Formula & Symmetry & Method & Result \\
\hline
PtNi$_{2}$Gd$_{4}$C$_{5}$ & No. 12 & PBE+U & length of lattice vector a 11.47 Å; unit-cell edge length b 3.900 Å; c-axis length 9.338 Å; conventional unit cell angle β 114.2 ° \\
Cu$_{4}$CdO$_{5}$ & No. 8 & PBEsol & density of states within about 0.2 eV of the Fermi energy 0.929 states/eV per atom; spin polarization P close to the Fermi level -2.14 %; largest on-site spin moment 0.227 μB \\